Simulation summary

* surface obtained by adsorbing 9.3 HCl per nm² on the bare (111) face of bixbyite-structured Y$_{2}$O$_{3}$, lateral cell area of 1.94 nm²: r²SCAN+rVV10 (remark: a rebuilt layer, which a real surface needn't reach) mean Bader charge before the modification (lifted surface Y bonded to 3 Cl of the added atoms) 2.18 e, mean Bader charge after the modification (lifted surface Y bonded to 3 Cl of the added atoms) 2.24 e, mean length of the intact back bonds to O before the modification (lifted surface Y bonded to 3 Cl of the added atoms) 2.197 Å, mean length of the intact back bonds to O after the modification (lifted surface Y bonded to 3 Cl of the added atoms) 2.368 Å
* SiO$_{2}$(101) (α-cristobalite, 4.9 single silanols/nm²), band of the Mo-O stretch of O bonded to Mo (the lower in wavenumber of 2 such; one mode per cell) at the reacting site after the step O-SiMe3* + MoO2Cl2 → O-MoO2Cl* + SiMe3Cl (earlier: SiMe3(NMe2) binds at O-H and loses NMe2 as HNMe2), lateral cell size 1.6 nm²: r²SCAN+rVV10 (remark: such values missed their lab check in r2SCAN+rVV10; the product may have lower forms) harmonic wavenumber 968 cm-1, harmonic wavenumber with D in place of H 971 cm-1
* bare cobalt (0001) substrate, band of the symmetric Co-Mo stretch of Mo bonded to Cl, four Co and two O (mixed with the motion of the slab's own bonds; one mode per cell) at the reacting site after the step MoO2Cl2 → MoO2Cl* + Cl*, lateral cell size 0.8 nm²: GGA-PBEsol (remark: the product may have lower forms) mean length of the stretching bonds 2.287 Å
* SiHI$_{2}$ adsorbed on Si-terminated tetragonal MoSi$_{2}$(112) precovered with 4.0 PF$_{3}$ per nm², simulation cell of 1.24 nm² in the surface plane: rev-vdW-DF2 (remark: the layer rearranges into a lower form than its reference; an adsorbed state may be short-lived; the layer has a lower arrangement that the search missed; the search may have missed a lower arrangement of the layer) shortest bond from adsorbate Si to surface Si 2.37 Å, longest I-Si bond length within the adsorbate 2.53 Å, Si-H bond length within the adsorbate 1.50 Å